Computed values

When W26Ge (Im-3m) is calculated with r2SCAN, the mean atomic volume is 16 Å3/atom.